Calculated properties

We ran r2SCAN meta-GGA on Ga at the Ti position (Ga<sub>Ti</sub>) in tetragonal PbTiO<sub>3</sub> (P4mm, No. 99) (remark: this charge state isn't settled) and found that its minimum Ga–O interatomic distance in charge state +1 is 1.89 Å and its off-centre displacement of the Ga atom at charge +1 is 0.10 Å.
We ran HSE06 hybrid DFT on Ga at the Y position (Ga<sub>Y</sub>) in trigonal YOF (remark: this charge state isn't settled) and found that its minimum Ga–O interatomic distance in charge state -2 is 2.28 Å and its off-centre displacement of the Ga atom at charge -2 is 0.10 Å.
We ran r2SCAN meta-GGA on Ga on Li's site in ferroelectric LiNbO3 (R3c) and found that its minimum Ga–O interatomic distance in charge state +2 is 1.94 Å and its off-centre displacement of the Ga atom at charge +2 is 0.07 Å.
When Ga at the Ti position (Ga<sub>Ti</sub>) in tetragonal BaTiO<sub>3</sub> (P4mm, No. 99) is calculated with HSE06 hybrid DFT (remark: the perfect host is probably unstable at 0 K), the minimum Ga–O interatomic distance in charge state +1 is 1.85 Å, the off-centre displacement of the Ga atom at charge +1 is 0.49 Å, the minimum Ga–O interatomic distance in charge state -1 is 1.95 Å and the off-centre displacement of the Ga atom at charge -1 is 0.01 Å.